deprotonation of aqueous [WO(O$_2$)(OH)$_2$(H$_2$O)$_2$] to give [WO$_2$(O$_2$)(OH)]⁻, 2 H$_2$O and H⁺, ligand, in any protonation state: peroxide / ωB97M-V/C-PCM//B3LYP-D4 with no outer waters and a literature proton hydration energy (remark: the same calculation in ωB97M-V/SMD missed its lab check) / pKa at 25 °C -0.9
acid dissociation [RuF4(H2O)2]⁻ ⇌ [RuF4(OH)(H2O)]²⁻ + H⁺ in aqueous solution / ωB97M-V/C-PCM//B3LYP-D4 with no outer waters and a literature proton hydration energy (remark: the same calculation in ωB97M-V/SMD missed its lab check) / pKa at 25 °C 11.4
formation of [Sn(OH)$_6$]²⁻(aq) and H⁺(aq) from [Sn(OH)$_5$(H$_2$O)]⁻(aq) / r2SCAN-D4/SMD//B3LYP-D4 with no outer waters and a literature proton hydration energy (remark: the same calculation in ωB97M-V/SMD missed its lab check; the method's mean absolute error on like measurements is 4.0 log units) / pKa at 25 °C 11.7
H⁺ release from H$_2$SO$_3$ forming HSO$_3$⁻ in aqueous medium, ligand, in any protonation state: sulfite / r2SCAN-D4/SMD//B3LYP-D4 with no outer waters and a literature proton hydration energy (remark: the same calculation in ωB97M-V/SMD missed its lab check; the method's mean absolute error on like measurements is 3.4 log units) / pKa at 25 °C -2.0